DFT results

Mg$_4$AuBi intermetallic (space group P4/mmm, no. 123) by r2SCAN → DOS at the Fermi level (SOC included) 0.32 per eV per atom